formula, case, method, remark, result
Ca-substituted polar orthorhombic HfO2 with Ca on 3.12% of cation sites and 1.56% of the O sites vacant to compensate it, "(001) thin film under -1% biaxial strain, one quasirandom Hf31CaO63 supercell", r2SCAN+rVV10, -, mean Bader net atomic charge on calcium 1.57 e; mean Bader net atomic charge on hafnium 2.72 e; mean Bader net atomic charge on oxygen -1.37 e
"Hf0.5Zr0.5O2 + 3.12 at.% Ca (cation basis), orthorhombic Pbca, antipolar, with 1.56% of O sites empty to balance the dopant charge", "in-plane lattice fixed to the polar phase's (001) plane at -3% biaxial strain, most stable orientation of this phase, one Zr16Hf15CaO63 special quasirandom structure", r2SCAN+rVV10, -, mean Bader net atomic charge on calcium 1.58 e; mean Bader net atomic charge on hafnium 2.72 e; mean Bader net atomic charge on zirconium 2.68 e; mean Bader net atomic charge on oxygen -1.35 e
tetragonal (P42/nmc) ZrO2 with Ca on 3.12% of the cation sites and compensating vacancies on 1.56% of the O sites, "clamped to the polar phase's (001) plane at 0% biaxial strain, in its own lowest orientation, one quasi-random Zr31CaO63 cell", r2SCAN+rVV10, -, mean Bader net atomic charge on calcium 1.58 e; mean Bader net atomic charge on zirconium 2.69 e; mean Bader net atomic charge on oxygen -1.35 e
"Hf0.5Zr0.5O2 + 3.12 at.% Ca (cation basis), orthorhombic Pbca, antipolar, with 1.56% of O sites empty to balance the dopant charge", "stress-free, Zr16Hf15CaO63 SQS supercell, one configuration", r2SCAN+rVV10, -, mean Bader net atomic charge on calcium 1.58 e; mean Bader net atomic charge on hafnium 2.73 e; mean Bader net atomic charge on zirconium 2.69 e; mean Bader net atomic charge on oxygen -1.36 e
P21/c monoclinic phase of ZrO2 with Ca dopants on 6.25% of cation sites and W co-dopants on 6.25%, "stress-free, Zr28Ca2W2O64 SQS supercell, one configuration", r2SCAN+rVV10, -, mean Bader net atomic charge on calcium 1.58 e; mean Bader net atomic charge on zirconium 2.68 e; mean Bader net atomic charge on tungsten 3.14 e; mean Bader net atomic charge on oxygen -1.32 e
Ca-substituted polar orthorhombic HfO2 with Ca on 6.25% of cation sites and 3.12% of the O sites vacant to compensate it, "(111) thin film under +2% biaxial strain, one quasirandom Hf30Ca2O62 supercell", r2SCAN+rVV10, -, mean Bader net atomic charge on calcium 1.59 e; mean Bader net atomic charge on hafnium 2.73 e; mean Bader net atomic charge on oxygen -1.37 e
P21/c monoclinic phase of Hf0.5Zr0.5O2 with Ca dopants on 6.25% of cation sites and W co-dopants on 6.25%, "stress-free, Hf14Zr14Ca2W2O64 SQS supercell, one configuration", r2SCAN+rVV10, -, mean Bader net atomic charge on calcium 1.57 e; mean Bader net atomic charge on hafnium 2.72 e; mean Bader net atomic charge on zirconium 2.68 e; mean Bader net atomic charge on tungsten 3.14 e; mean Bader net atomic charge on oxygen -1.33 e
"P42/nmc tetragonal Hf0.5Zr0.5O2, Ca on 6.25% of cation sites, compensating O vacancies on 3.12% of O sites", "in-plane lattice fixed to the polar phase's (111) plane at -2% biaxial strain, most stable orientation of this phase, one Hf15Zr15Ca2O62 special quasirandom structure", r2SCAN+rVV10, "the tetragonal cell is distorted, and is tetragonal only on average", mean Bader net atomic charge on calcium 1.60 e; mean Bader net atomic charge on hafnium 2.73 e; mean Bader net atomic charge on zirconium 2.68 e; mean Bader net atomic charge on oxygen -1.36 e
antipolar orthorhombic (Pbca) HfO2 with Ca on 6.25% of the cation sites and Mo on 6.25% of the cation sites, "stress-free, one quasi-random Hf28Ca2Mo2O64 cell", r2SCAN+rVV10, -, mean Bader net atomic charge on calcium 1.58 e; mean Bader net atomic charge on hafnium 2.73 e; mean Bader net atomic charge on molybdenum 2.86 e; mean Bader net atomic charge on oxygen -1.33 e
ZrO2 in the polar orthorhombic Pca2_1 structure with Ca replacing 3.12% of the cations and O vacancies on 1.56% (compensating) and 1.56% (uncompensated) of the O sites, "stress-free, Zr31CaO62 SQS supercell, one configuration", r2SCAN+rVV10, -, mean Bader net atomic charge on calcium 1.58 e; mean Bader net atomic charge on zirconium 2.65 e; mean Bader net atomic charge on oxygen -1.35 e
Ca-doped monoclinic HfO2 (P21/c) with Ca on 6.25% of cation sites and charge-compensating vacancies on 3.12% of O sites, "stress-free, Hf30Ca2O62 SQS supercell, one configuration", r2SCAN+rVV10, -, mean Bader net atomic charge on calcium 1.57 e; mean Bader net atomic charge on hafnium 2.72 e; mean Bader net atomic charge on oxygen -1.36 e